Task: estimate the HSEsol result for a Ca3HfZr2N6(100) slab [C2/m] (slab thickness = 14.1 Å) (remark: doubtful: it includes the strain energy of another functional's geometry).
Answer: surface energy γ 1.12 J m-2